DFT results

Co$_{2}$IrPtTi$_{2}$Zn$_{2}$ (P$\bar{4}$m2)
functional: DFT (r2SCAN)
plasma energy ħω_p: 3.45 eV
rms band velocity at the Fermi level: 4.54 ×10⁵ m/s
ρ$_{0}$ × λ: 19.8 ×10⁻¹⁶ Ω m²
plasma frequency along the direction where it is lowest: 3.41 eV
Drude plasma energy (maximum over directions): 3.53 eV
ρλ product along the best axis: 19.5 ×10⁻¹⁶ Ω m²

MnInZrTe3 (Cmcm)
functional: r²SCAN+rVV10
atomic volume: 28.0 Å^3/atom